DFT results

[DFT-r2SCAN] MgNd2SiO6 in R-3: ΔEf = -3.40 eV atom⁻¹